Calculated properties

Ru2AgCu4 (R3m) by PBEsol → mean density of states in a window of roughly ±0.2 eV centred on E_F 0.849 states/eV per atom